DFT results

BiGaCl<sub>6</sub> [R-3, rhombohedral] | DFT-PBEsol | lowest optical phonon at the zone centre (negative if imaginary) 64.92 cm⁻¹
CuSbF<sub>6</sub> [P-3m1, trigonal] | DFT-PBEsol | density 3.564 g/cm³ | mean distance to the nearest neighbour 1.913 Å | lattice constant a 5.658 Å | lattice constant c 15.09 Å